{"formula": "monoclinic Al8Mo3", "sg": "C2/m", "case": "molybdenum atoms randomly occupying aluminum lattice sites, defect-to-lattice-site ratio 6.1:100, corresponding to 8% of the aluminum positions", "xc": "PBEsol", "typical distance from Mo to the nearest Mo [Å]": 2.74, "typical distance from Mo to the nearest Al [Å]": 2.59, "typical distance from Al to the nearest Al [Å]": 2.67}